{"formula": "Ca2Pd5SnGe2", "sg": "P4/mbm", "case": "Sn-119 Mossbauer data", "xc": "r2SCAN", "isomer shift against CaSnO3 or SnO2 (Sn) [mm/s]": 1.65, "quadrupole splitting (Sn) [mm/s]": -0.41, "field gradient Vzz (Sn) [×10²¹ V/m²]": 4.98, "field gradient's asymmetry (Sn)": 0.00}
{"formula": "Au6Zn5Ga", "sg": "Cmmm", "xc": "r2SCAN", "unscreened plasma energy of free electrons [eV]": 8.51, "least unscreened plasma energy over polarisations [eV]": 8.36, "lowest plasmon [eV]": 11.66, "plasmonic quality −ε1/ε2 at 633 nm": 0.96, "sunlight absorbed by an opaque piece [%]": 20, "daylight through a 10 nm film [%]": 22}
{"formula": "Ni5SnB", "sg": "P4/mmm", "xc": "r2SCAN", "reflectance (450 nm) [%]": 57, "reflectance (550 nm) [%]": 61, "reflectance (633 nm) [%]": 60, "reflectance (650 nm) [%]": 59}
{"formula": "Ti3Fe", "sg": "Immm", "xc": "r2SCAN", "bulk modulus [GPa]": 120}